DFT results

Formula; Theory; Remark; Result; experimental value
Pnma Ca2Si(001) on P21 AsS2(100); r2SCAN+rVV10 with HSE06 band edges; -; "valence-band offset (Ca2Si minus AsS2) 1.14 eV; conduction-band offset (Ca2Si minus AsS2) -0.24 eV"; -
F-43m AlSb(110) on I-42d CuAlTe2(110); r2SCAN+rVV10 with dielectric-dependent hybrid r2SCAN band edges; -; valence-band offset (AlSb minus CuAlTe2) 0.31 eV; -
X1-La2SiO5(010) covered by monoclinic MgV2O6(10-1); r2SCAN+rVV10 with HSE06 band edges; -; "valence-band offset (MgV2O6 minus La2SiO5) -0.59 eV; conduction-band offset (MgV2O6 minus La2SiO5) -2.85 eV"; -
R-3 CaSnF6(01-12) on 4H SiC(10-10); r2SCAN+rVV10 with HSE06 band edges; -; "valence-band offset (CaSnF6 minus SiC) -4.65 eV; conduction-band offset (CaSnF6 minus SiC) 0.18 eV"; -
P21/c XeF3(010) on P-4m2 HgCdTe2(100) [zincblende (110)]; r2SCAN+rVV10 with HSE06 band edges; -; "valence-band offset (XeF3 minus HgCdTe2) -1.65 eV; conduction-band offset (XeF3 minus HgCdTe2) 2.15 eV"; -
monoclinic Ta2O5(100) covered by cubic AlP(110); r2SCAN+rVV10 with HSE06 band edges; -; "valence-band offset (AlP minus Ta2O5) 2.30 eV; conduction-band offset (AlP minus Ta2O5) -0.12 eV"; -
rock-salt CdO(100) covered by orthorhombic Bi2TeO6(010); r2SCAN+rVV10 with HSE06 band edges; -; "valence-band offset (Bi2TeO6 minus CdO) -0.25 eV; conduction-band offset (Bi2TeO6 minus CdO) 1.84 eV"; -
C2/m Al2O3(100) on Cmc21 SrBi2Ta2O9(100); r2SCAN+rVV10 with HSE06 band edges; -; "valence-band offset (Al2O3 minus SrBi2Ta2O9) 0.26 eV; conduction-band offset (Al2O3 minus SrBi2Ta2O9) 3.17 eV"; -
zinc-blende AlSb(110) covered by hexagonal MgTe(11-20); r2SCAN+rVV10 with HSE06 band edges; -; "valence-band offset (MgTe minus AlSb) -1.24 eV; conduction-band offset (MgTe minus AlSb) 0.32 eV"; -
cubic C(100) covered by monoclinic InTaO4(010); r2SCAN+rVV10 with HSE06 band edges; -; "valence-band offset (InTaO4 minus C) -2.94 eV; conduction-band offset (InTaO4 minus C) -2.88 eV"; -
I-42d ZnSnSb2(100) on F-43m CdTe(100), fit 2; r2SCAN+rVV10 with HSE06 band edges; not checked against measurements; "valence-band offset (ZnSnSb2 minus CdTe) 1.01 eV; conduction-band offset (ZnSnSb2 minus CdTe) 0.08 eV"; -
tetragonal MgF2(110) covered by TiO2(110) (P42/mnm); r2SCAN+rVV10 with HSE06 band edges; -; "valence-band offset (TiO2 minus MgF2) 2.92 eV; conduction-band offset (TiO2 minus MgF2) -3.33 eV"; -
antifluorite Na2O(110) covered by monoclinic Al2O3(100); r2SCAN+rVV10 with HSE06 band edges; -; "valence-band offset (Al2O3 minus Na2O) 0.34 eV; conduction-band offset (Al2O3 minus Na2O) 3.39 eV"; -
tetragonal LaOCl(001) covered by cubic IrP3(100); r2SCAN+rVV10 with HSE06 band edges; -; "valence-band offset (IrP3 minus LaOCl) 2.89 eV; conduction-band offset (IrP3 minus LaOCl) -2.01 eV"; -
monoclinic Ta2O5(100) covered by cubic MgAl2O4(111); r2SCAN+rVV10 with HSE06 band edges; -; "valence-band offset (MgAl2O4 minus Ta2O5) 0.04 eV; conduction-band offset (MgAl2O4 minus Ta2O5) 2.62 eV"; -
TiO2(112) (I41/amd) covered by orthorhombic Sb2Se3(100); HSE; this method missed its lab check; "valence-band offset (Sb2Se3 minus TiO2) 2.98 eV; conduction-band offset (Sb2Se3 minus TiO2) 0.73 eV"; the interface of TiO2 with Sb2Se3: conduction band offset = 0.74 eV (Sb2Se3's edge is the higher, film, from valence band offset and separately derived band gaps, HAXPES Kraut method)
tetragonal Cu2S(102) covered by fluorite CaF2(111); r2SCAN+rVV10 with HSE06 band edges; -; "valence-band offset (CaF2 minus Cu2S) -4.78 eV; conduction-band offset (CaF2 minus Cu2S) 3.40 eV"; -
monoclinic As2Se3(010) covered by hexagonal GdInO3(10-10); r2SCAN+rVV10 with HSE06 band edges; 4f levels left out; "valence-band offset (GdInO3 minus As2Se3) -0.71 eV; conduction-band offset (GdInO3 minus As2Se3) 0.86 eV"; -
R-3c AlF3(01-12) on P63mc AlN(10-10); r2SCAN+rVV10 with HSE06 band edges; -; "valence-band offset (AlF3 minus AlN) -4.44 eV; conduction-band offset (AlF3 minus AlN) 0.66 eV"; -
F-43m BeTe(110) on Fd-3m Ge(110); r2SCAN+rVV10; -; valence-band offset (BeTe minus Ge) -0.91 eV; -
F-43m AlP(110) on P-4m2 AlInP2(112) [zincblende (110)]; r2SCAN+rVV10 with HSE06 band edges; -; "valence-band offset (AlP minus AlInP2) -0.54 eV; conduction-band offset (AlP minus AlInP2) -0.46 eV"; -
half-Heusler HoAuSn(110) covered by cubic InP(110); r2SCAN+rVV10 with HSE06 band edges; 4f levels left out; "valence-band offset (InP minus HoAuSn) -1.14 eV; conduction-band offset (InP minus HoAuSn) 0.20 eV"; -
tetragonal AgInS2(101) covered by tetragonal InGaSb2(100) [zincblende (110)]; r2SCAN+rVV10 with HSE06 band edges; -; "valence-band offset (InGaSb2 minus AgInS2) 1.18 eV; conduction-band offset (InGaSb2 minus AgInS2) -0.16 eV"; -
rhombohedral CaMgC2O6(10-14) covered by hexagonal AlN(10-10); r2SCAN+rVV10 with HSE06 band edges; -; "valence-band offset (AlN minus CaMgC2O6) 2.01 eV; conduction-band offset (AlN minus CaMgC2O6) 0.46 eV"; -